{"formula": "C6H14S5", "sg": "C2", "case": "at p = 3 GPa", "xc": "HLE16", "computed smallest direct gap [eV]": 4.604}